Calculated properties

Calculations on the elementary step Nb(CH3)* → Nb* + CH3* on the Si-terminated NbSi2(10-12) slab with r2SCAN+rVV10//rev-vdW-DF2 (remark: the same calculation in rev-vdW-DF2 missed its lab check; the saddle has no imaginary mode on a rigid slab; an earlier saddle may be higher; the saddle is mainly another motion than the bond's breaking) yield a forward activation barrier from the adsorbed reactant of 0.63 eV.
With RPBE on rescaled r2SCAN geometries, we obtain for a free-standing 0.23 nm thick (110) film of WSi2 in I4/mmm (1 atomic layer, 300 K, current along [1-10]) (remark: not checked against measurements) a ballistic conductance per unit width for a Fermi level shift of -0.2 eV of 4.69 G₀/nm, a ballistic conductance per unit width for a Fermi level shift of -0.1 eV of 4.90 G₀/nm, a ballistic conductance per unit width for a Fermi level shift of +0.1 eV of 4.77 G₀/nm and a ballistic conductance per unit width for a Fermi level shift of +0.2 eV of 4.60 G₀/nm.
Calculations on an interstitial N2 molecule in 4:2:3 amorphous In-Ga-Zn oxide (ratio In:Ga:Zn) (mean over sites beside voids, Fermi level at the conduction band minimum, against N2 gas) with DD-PBE0 (remark: a learned potential made the glass; not checked against measurements; without dispersion) yield a defect formation energy, q = 0 of 1.69 eV.
With r2SCAN+rVV10, we obtain for a Si dangling bond (backed by three O) near the interface of SiO2 on Si0.5Ge0.5(001) strained to Si (3.6 Å into the amorphous SiO2 from interface 2, total charge 0, reaction: Si• + H2O → Si-OH + H) (remark: one path at one site in one model; an end point may not be fully relaxed; the path dips below its start; not checked against measurements) a forward activation energy of 0.42 eV and an energy change of the reaction (products minus reactants) of -0.34 eV.
Calculations on oxygen atom at a regular site near the amorphous HfO2/amorphous In3GaZn2O8 interface (2.1 Å into the amorphous HfO2 from interface 2, total charge +1, reaction: O-H → H on another O, sought towards the channel's middle) with HISS + transition-state theory with a kT/h prefactor (remark: one path at one site in one model; not checked against measurements) yield a log10 of the reverse-reaction rate per second with zero-point vibrational energy correction, 125 °C of 7.1 and a log10 of the reverse-reaction rate per second with zero-point vibrational energy correction, 400 °C of 9.7.
With HSE06-D3(BJ)//r2SCAN+rVV10, we obtain for the reaction [C2H3O2]* + Ru(dmpd)2 → dmpd* + [C2H3O2]Ru(dmpd) (Ru(dmpd)2 = bis(2,4-dimethylpentadienyl)ruthenium) at a full inhibitor layer of acetic acid (bound by AcOH + OH* → C2H3O2* + H2O; 3.4 per nm²), less one molecule per cell, on amorphous SiO2 surface bearing 4.1 OH groups per nm² (1.45 nm² cell) (remark: not checked against measurements; one patch of a glass that a learned potential made; the slab has a lower form) a net reaction energy with reactants and products at infinite separation of 1.54 eV.
Calculations on Pt(MeCp)(CH2)(CH3)2 adsorbed on Pt(111) with RPBE//rev-vdW-DF2 (remark: the same calculation in rev-vdW-DF2 missed its lab check) yield a formation energy (reference species: Pt(s), CH4(g), H2(g)) of 10.81 eV.
Calculations on one K atom on free-standing monolayer h-BN with a Stone-Wales defect (where it lands from above, in a periodic sheet of 72 atoms) with HSE06+rVV10 on r2SCAN+rVV10 geometries (remark: the atom heals the defect) yield an E_HOMO − E_vac (atom side) of -2.64 eV and an E_LUMO − E_vac (atom side) of -1.82 eV.
With r2SCAN + defect scattering theory, we obtain for a Nb atom occupying a Co lattice site (NbCo) in cubic cobalt monosilicide in #198 (remark: not checked against measurements; only the initial slope, as a whole at.% may add far less; may not be converged with the cell's size; it's magnetic in only some functionals) a residual resistivity per atomic percent in the dilute limit of 1410 μΩ cm per at.%.
Calculations on an isolated I⁰–W⁰ atom pair (lowest electronic state found, relative to the separate atoms) with scalar-relativistic MP2 (remark: not checked against measurements; lacks spin-orbit coupling, which matters here) yield an E_int at R = 1.2 Å of 132.1 eV, an E_int at R = 1.3 Å of 87.80 eV, an E_int at R = 1.4 Å of 58.71 eV, an E_int at R = 1.5 Å of 38.12 eV, an E_int at R = 1.6 Å of 24.39 eV and an E_int at R = 1.8 Å of 8.548 eV.
With r2SCAN+rVV10, we obtain for Ti(OMe)4 adsorbed on amorphous HfO2 with 6.7 OH per nm² (coverage 0.84 per nm², intact) (remark: one small patch, and a learned potential made the glass; a bond of the surface opens) an adsorbate net charge from Bader analysis of -0.07 e and an adsorption-induced change in vacuum level, ΔE_vac of -0.28 eV.
With r2SCAN+rVV10//rev-vdW-DF2, we obtain for SiCl3CH3 on Si-terminated TaSi2(10-12) (remark: the same calculation in rev-vdW-DF2 missed its lab check) a chemisorption or physisorption energy (negative if bound) of -0.44 eV and a reaction energy of formation from gaseous CH4, SiH4, HCl and H2 of -2.93 eV.
With CCSD(T)//PBE0-D3(BJ), we obtain for the gas-phase reaction SnH2(NMe2)2 → SnH2(NMe2) + NMe2 (remark: not checked against measurements) a bond dissociation enthalpy at 298 K of 251.4 kJ mol⁻¹.
Calculations on interstitial H next to interstitial O in HfZrO4 in Pc (polar orthorhombic phase, Hf and Zr in alternate (001) planes, charge -1, on the O site with 2 Hf at 2.04 to 2.14 Å and 1 Zr at 2.17 Å, atom: Zr with 8 O at 2.06 to 2.31 Å, 2.2 Å from the defect) with r2SCAN ΔSCF (remark: such values missed their lab check, which had only other elements) yield a Zr 3d binding energy shift with respect to the pristine bulk of -0.31 eV, an initial-state Zr 3d binding-energy shift with respect to the pristine crystal of -0.25 eV and a core-hole screening component of the zirconium 3d XPS chemical shift vs. the defect-free crystal of -0.06 eV.
With DFT (LDA), we obtain for 4-layer MoS2 with AbA CaC AbA BaB stacking (sites lettered from the bottom, anions in capitals) (remark: not checked against measurements) an absolute VBM position (referenced to the vacuum above) of -5.476 eV and an energy of the conduction band bottom with the top-side vacuum level set to zero of -4.616 eV.
With hybrid DFT (HSE06), we obtain for a C dangling bond (backed by three Si) near the interface of SiO2 on the polar faces of 4H-SiC (model 4) (1.0 Å into the 4H-SiC from interface 2, the C face, (000-1), of 4H-SiC against SiO2, Fermi level at the VBM of 4H-SiC, against H2 molecules) (remark: one site in one model; not checked against measurements) a defect formation energy with the hydrogen-passivated site as the starting structure, charge +1 of 2.36 eV, a defect formation energy with the hydrogen-passivated site as the starting structure, charge 0 of 2.16 eV and a defect formation energy with the hydrogen-passivated site as the starting structure, charge -1 of 3.84 eV.
Calculations on grain-boundary H in fcc Cu (Σ9 asymmetric tilt, planes (111)/(-1-15), axis [1-10]) (one solute atom per 1.00 nm²) with DFT (r2SCAN) (remark: this method missed its lab check) yield an impurity segregation energy at the preferred site with respect to an interstitial position in bulk Cu (negative = exothermic) of -0.12 eV.
With ωB97M-V/SMD//B3LYP-D4 with no outer waters and a literature proton hydration energy, we obtain for the aqueous equilibrium [Zr(OH)4(H2O)2] + HSO3⁻ + H⁺ ⇌ [Zr(SO3)(OH)2(H2O)4] (ligand, in any protonation state: sulfite) (remark: not checked against measurements, and ωB97M-V/SMD's mean absolute error on binding constants is 8.1 log units) a base-10 logarithm of the equilibrium constant at 25 °C of 6.1 and a ΔG°_rxn(25 °C) of -34.7 kJ mol⁻¹.
With r2SCAN+rVV10, we obtain for wurtzite Zn0.500Mg0.500O, 180° domain wall, (10-10) wall plane (the zigzag inversion boundary IDB*, one random arrangement of 216 sites) a cell length a (monodomain) of 3.247 Å and a single-domain lattice constant c of 5.132 Å.
With harmonic transition-state theory on rev-vdW-DF2, we obtain for formation of cyclo[C(CH2CH3)(O)CCHCHCH]* and H* from cyclo[C(CH2CH3)(O)CHCHCHCH]* on the Ru(10-15) facet (remark: this method missed its lab check on barriers) a lg(k_fwd/s⁻¹) at 200 °C of 9.2, a lg(k_fwd/s⁻¹) at 300 °C of 9.8, a lg(k_fwd/s⁻¹) at 400 °C of 10.3 and a common logarithm of the rate constant of the back reaction in s⁻¹ per site, at 300 °C and unit coverages of 7.3.
Calculations on wurtzite AlN with Ca on 25% of the cation sites and Si on 25% of the cation sites (stress-free, one quasi-random Al24Ca12Si12N48 cell, uniform polarization reversal through the layered hexagonal structure) with r2SCAN+rVV10 (remark: this method missed its lab check; real films switch at far lower fields) yield an ideal coercive field from the steepest point of the switching energy profile, forward of 48.8 MV/cm and an Ec,int from the path's maximum slope, backward direction of 38.3 MV/cm.
With ωB97M-V/SMD//B3LYP-D4, we obtain for the aqueous reaction Si(NH2)3(N(CH3)(SiH3)) + H3PO4 → SiH3(NHCH3) + Si(NH2)3(OP(O)(OH)2) (undissociated molecules at 1 mol/L in pure water, no explicit solvent) (remark: checked against only a few measurements) a ΔG at 25 °C of -83.4 kJ mol⁻¹ and a reaction electronic energy of -92.8 kJ mol⁻¹.
Calculations on an O atom (in C2H4O2; bonded to C, and to Si of the surface) of reacted acetic acid (inserted into a surface Si-Si bond) on (OH + H)/Si(100)-(2×1) (one pair per dimer, all OH on one side of the row) (coverage 0.85 per nm²) with r2SCAN on r2SCAN+rVV10 geometries (remark: other products may be lower) yield a ground-state QTAIM charge of O of -1.41 e, a final-state Bader charge of O, including the core-hole charge of -0.82 e and a number of electrons gained by the adsorbate on core-hole formation from Bader analysis, which overestimates the charge transfer of 0.30.
With PBEsol ΔSCF on r2SCAN+rVV10 geometries, we obtain for a surface Al atom (bonded to 3 N, and to Cl of the adsorbate; 2.0 Å below the adsorbate-free surface's top heavy atom) beside reacted SiCl4 (split into Cl3H2NSi (with NH2 from the slab, with no bond to the surface) and Cl (on Al)) on AlN(0001) with NH2 (θ = 3/4) and NH3 (θ = 1/4) coadsorbed on separate top-layer Al atoms (coverage 1.00 per nm²) (remark: its lab check passed, but had no case like this; the slab has an unscreened polarization field; the slab's own field lowers the top's lines by roughly 0.55 eV against the substrate's; its calibration, in a metal, may not carry over; other products may be lower) an Al 2p3/2 core-electron binding energy (CEBE) from the adsorbate-free substrate's vacuum level on a scale anchored to one measured line of 77.37 eV.
Calculations on the removal of one surface atom as SiF4(g) on 4H-SiC(0001), with one H on each top Si atom, after replacing 6.1 H per nm² by F (0.98 nm² cell) with r2SCAN+rVV10 (remark: not checked against measurements; an upper bound; on the hexagonally stacked one of this polytype's two terraces) yield an energy of removal at the most favourable site found, using surface ligands where any are needed of 9.35 eV.
With HSE06 on r2SCAN geometries, we obtain for P-substituted 4H-SiC (P63mc, 2.08% of Si atoms replaced, dopant density 1.0×10²¹ cm⁻³) (periodic array of neutral dopants, site beside 4 C (quasi-cubic), at the undoped r2SCAN lattice, site symmetry 3m, no spin-orbit coupling) (remark: not checked against measurements; another form is close in energy, and other methods may prefer it) an energy shift of the top of the valence band on doping, with the cores of the host atoms lined up of -0.034 eV, a retained spectral weight at the valence band maximum (VBM) of 99 %, a P contribution to the valence band maximum of 0.5 %, a ΔEC on doping (host-core aligned) of -0.061 eV, an unfolded weight at the conduction band edge Ec of 99 % and a P-projected weight of the conduction-band edge of 3.1 %.
With r2SCAN+rVV10//rev-vdW-DF2, we obtain for CH3NCH adsorbed on Al-terminated Al3Ti(110) (remark: the same calculation in rev-vdW-DF2 missed its lab check) a formation energy referenced to gas-phase CH4, NH3 and H2 of 2.43 eV.
Calculations on the gas-phase reaction [Mg(SiH3)2]2 → 2 Mg(SiH3)2 with a collision-limit estimate on PBE0-D3(BJ) (remark: not checked against measurements) yield an upper-limit estimate of log10(k∞ / s⁻¹) at T = 200 °C of 8.4, an upper-limit estimate of log10(k∞ / s⁻¹) at T = 300 °C of 10.2 and an upper-limit estimate of log10(k∞ / s⁻¹) at T = 400 °C of 11.5.
Calculations on a surface Ir atom (bonded to 9 Ir, and to F of the adsorbate; 1.2 Å below the adsorbate-free surface's top heavy atom) beside reacted hexafluorobutadiene (split into F (on Ir) and C4F5 (on Ir and O)) on 0.25 ML O(fcc)/Ir(111)-(2×2) (coverage 0.98 per nm²) with PBEsol ΔSCF on r2SCAN+rVV10 geometries (remark: its lab check passed, but had no case like this; other products may be lower) yield an Ir 4f7/2 BE (vs. EF, one-point calibration to experiment) of 60.80 eV and a binding energy offset of the iridium 4f7/2 photoemission peak from the substrate's own peak of -0.01 eV.
Calculations on the nitrogen monovacancy (V_N) in cubic boron nitride in #216 (charge +1, no free-carrier scattering, 1e20 defects/cm³) with HSE06 (partly with r2SCAN force constants) + T-matrix and Boltzmann transport (remark: the same calculation in r2SCAN missed its lab check on dopants that give free carriers; the defect's scattering is probably a little low; from a small supercell, whose images affect the defect strongly; a lower structure may have been missed; this charge state may not be the stable one) yield a mean defect scattering rate of 3 THz phonons of 0.20 ns⁻¹, a mean defect scattering rate of 4 THz phonons of 0.68 ns⁻¹, a mean defect scattering rate of 6 THz phonons of 4.3 ns⁻¹, a mean defect scattering rate of 8 THz phonons of 21 ns⁻¹, a mean defect scattering rate of 12 THz phonons of 240 ns⁻¹ and a mean defect scattering rate of 16 THz phonons of 130 ns⁻¹.
With DFT (r2SCAN), we obtain for an O atom (neighbours Zn at 1.89 Å (which has 4 O), Zn at 2.01 Å (4 O), In at 2.07 Å (5 O)) in amorphous InGaZnO4 with a low mass density of 4.75 g cm⁻³ (defect-free, quenched sample 7) (remark: not checked against measurements; a learned potential made the glass) an initial-state contribution to the O 1s binding energy shift from the average over O atoms in the defect-free film of -0.37 eV.
Calculations on H interstitial in amorphous In-Zn-O (In:Zn = 1:3) (mean over samples) with HISS + transition-state theory with r2SCAN prefactors (remark: a learned potential made the glass; the activation energy is too high, to judge by measurements) yield a log10 of the defect diffusion coefficient in cm²/s at 100 °C, with the Fermi level at the CBM and trapping at charge -1 of -19.3, a log10 of the defect diffusion coefficient in cm²/s at 200 °C, with the Fermi level at the CBM and trapping at charge -1 of -15.4, a log10 of the defect diffusion coefficient in cm²/s at 300 °C, with the Fermi level at the CBM and trapping at charge -1 of -12.9 and a log10 of the defect diffusion coefficient in cm²/s at 400 °C, with the Fermi level at the CBM and trapping at charge -1 of -11.2.